Simulation summary

Compound; System; Method; Remark; Ferroelectric switching energy barrier [meV per formula unit]; Energy of the switched state relative to the initial state, with the dopant sites unchanged [meV per formula unit]; c-axis spontaneous polarization, half the polarization change on switching [μC cm⁻²]
polar orthorhombic (Pca21) HfO2 with Mg on 3.12% of the cation sites and compensating vacancies on 1.56% of the O sites; (001)-oriented film at -3% epitaxial strain, biaxial, one Hf31MgO63 special quasirandom structure, uniform switching through the t-phase; LDA; not checked against measurements; 62.5; 12.8; 60.4